Calculated properties

When magnesium-site yttrium (YMg) in chalcopyrite MgGeP$_{2}$ (site fraction 1/8) is calculated with LDA (remark: doubtful: it includes the strain energy of another functional's geometry), the substitutional energy is 0.24 eV.
We ran PBEsol on Li substituting for Mg in MgW2O6 (Pmn21) (1 in 4) and found that its substitutional energy is -0.26 eV.
When indium-site strontium (SrIn) in Pd$_{3}$In (Pm$\bar{3}$m) (site fraction 1/8) is calculated with r2SCAN+SOC, the substitutional energy is 0.49 eV.
We ran rVV10 on selenium-site sulfur (SSe) (site 1 of 4) in ZrSn$_{3}$Se$_{8}$ (P$\bar{1}$) (site fraction 1/16) and found that its substitutional energy is -0.35 eV.